Na2Pt3Sb [P63/mmc]; r²SCAN; theoretical density 11.07 g/cc; E_compound − E_competing phases 27 meV atom⁻¹; density of states at the Fermi level 0.40 per eV per atom
BeSi3B21P3 [Pm]; HSE; computed energy gap 1.96 eV